Simulation summary

Task: estimate the HSE06 on r2SCAN geometries result for a Ga atom (bonded to 4 O; 2.72 Å from the defect) at interstitial H (charge -1; as a hydroxyl; nearest metals Zn at 2.5 Å, Zn at 2.6 Å, Ga at 2.7 Å, Zn at 2.7 Å and Ga at 2.7 Å) in amorphous Ga-Zn-O with Ga:Zn = 1:2 (remark: such values missed their lab check; a learned potential made the glass; metals trap two of the electrons, and in HSE06 such forms are almost never as stable as charge +1; includes a lasting rearrangement of the glass).
Answer: quadrupole coupling C_Q of ⁷¹Ga 19.5 MHz